{"formula": "the gas-phase ligand exchange ZrH2F2 + AlH3 → ZrH3F + AlH2F", "xc": "collision-limit rate theory on ωB97M-V//ωB97X-D3(BJ)", "remark": "not checked against measurements; no saddle was found, and the real rate may be far lower; the pair may be trapped as a complex", "log10 of an upper bound on the reaction probability per collision (100 °C, high-pressure limit)": -7.1, "log10 of an upper bound on the reaction probability per collision (200 °C, high-pressure limit)": -5.5, "log10 of an upper bound on the reaction probability per collision (300 °C, high-pressure limit)": -4.5, "log10 of an upper bound on the reaction probability per collision (400 °C, high-pressure limit)": -3.8}
{"formula": "gas-phase formation of Zr(CH3)3Cl and Al(CH3)2Cl from Zr(CH3)2Cl2 and Al(CH3)3 via ligand exchange", "xc": "collision-limit rate theory on ωB97M-V//ωB97X-D3(BJ)", "remark": "not checked against measurements; no saddle was found, and the real rate may be far lower", "log10 of an upper bound on the reaction probability per collision (100 °C, high-pressure limit)": -4.3, "log10 of an upper bound on the reaction probability per collision (200 °C, high-pressure limit)": -3.3, "log10 of an upper bound on the reaction probability per collision (300 °C, high-pressure limit)": -2.6, "log10 of an upper bound on the reaction probability per collision (400 °C, high-pressure limit)": -2.1}
{"formula": "gas-phase abstraction reaction between Al(N(CH3)2)3 and bromine atoms producing Al(CH3NCH2)(N(CH3)2)2 plus HBr", "xc": "collision-limit rate theory on ωB97M-V//ωB97X-D3(BJ)", "remark": "no saddle was found, and the real rate may be far lower; the pair may be trapped as a complex", "log10 of an upper bound on the reaction probability per collision (100 °C, high-pressure limit)": -0.4, "log10 of an upper bound on the reaction probability per collision (200 °C, high-pressure limit)": -0.1, "log10 of an upper bound on the reaction probability per collision (300 °C, high-pressure limit)": -0.1}
{"formula": "gas-phase formation of AlH3 and BH2F from AlH2F and BH3 via ligand exchange", "xc": "collision-limit rate theory on ωB97M-V//ωB97X-D3(BJ)", "remark": "not checked against measurements; no saddle was found, and the real rate may be far lower; the pair may be trapped as a complex", "log10 of an upper bound on the reaction probability per collision (100 °C, high-pressure limit)": -5.4, "log10 of an upper bound on the reaction probability per collision (200 °C, high-pressure limit)": -4.3, "log10 of an upper bound on the reaction probability per collision (300 °C, high-pressure limit)": -3.6, "log10 of an upper bound on the reaction probability per collision (400 °C, high-pressure limit)": -3.1}
{"formula": "gas-phase reaction Ti(NH2)F3 + NH3 → Ti(NH2)2F2 + HF", "xc": "collision-limit rate theory on ωB97M-V//ωB97X-D3(BJ)", "remark": "this method missed its lab check on rates; no saddle was found, and the real rate may be far lower", "log10 of an upper bound on the reaction probability per collision (100 °C, high-pressure limit)": -14.1, "log10 of an upper bound on the reaction probability per collision (200 °C, high-pressure limit)": -11.2, "log10 of an upper bound on the reaction probability per collision (300 °C, high-pressure limit)": -9.2, "log10 of an upper bound on the reaction probability per collision (400 °C, high-pressure limit)": -7.8}